## orthorhombic ScRuSi (space group Pnma, No. 62)
DFT (PBEsol) results
remark: not checked against measurements
ballistic-limit conductance per cross-sectional area, current crossing the (001) plane: 0.542 ×10¹⁵ S/m²
ballistic-limit conductance per cross-sectional area, current crossing the (100) plane: 0.404 ×10¹⁵ S/m²
ballistic-limit conductance per cross-sectional area, current crossing the (010) plane: 0.672 ×10¹⁵ S/m²
ballistic-limit conductance per cross-sectional area, current crossing the (110) plane: 0.607 ×10¹⁵ S/m²
ballistic-limit conductance per cross-sectional area, current crossing the (101) plane: 0.489 ×10¹⁵ S/m²
ballistic-limit conductance per cross-sectional area, current crossing the (011) plane: 0.654 ×10¹⁵ S/m²

## hexagonal sodium thallide (space group P6₃/mmc, No. 194), r2SCAN structure
DFT (PBEsol) results
ballistic-limit conductance per cross-sectional area, current crossing the (0001) plane: 0.0661 ×10¹⁵ S/m²
ballistic-limit conductance per cross-sectional area, current crossing the (101̄0) plane: 0.233 ×10¹⁵ S/m²
ballistic-limit conductance per cross-sectional area, current crossing the (112̄0) plane: 0.243 ×10¹⁵ S/m²
ballistic-limit conductance per cross-sectional area, current crossing the (101̄1) plane: 0.217 ×10¹⁵ S/m²